r²SCAN+rVV10 predicts that Sn(iPr)(NMe2)3 adsorbed on α-cristobalite SiO2(101) with 4.9 single silanols per nm² (coverage 0.61 per nm², intact) (remark: at best metastable, as a reacted form is lower in r2SCAN+rVV10) has an adsorbate charge state from Bader charge analysis (net charge, electron gain negative) of 0.16 e and a shift in the local vacuum level above the surface upon adsorption of -0.67 eV. r²SCAN+rVV10 gives C6H5NH2 adsorbed on bare Cu(100) (coverage 0.99 per nm², intact) an adsorbate charge state from Bader charge analysis (net charge, electron gain negative) of -0.16 e and an adsorption-induced work function change of -1.41 eV.